r2SCAN meta-GGA predicts that GaTi$_4$SiN$_2$ (space group #187) has a real part ε$_1$ of the complex permittivity for 633 nm light of 2.7 and an absorptive part ε$_2$ of the complex permittivity for 633 nm light of 19.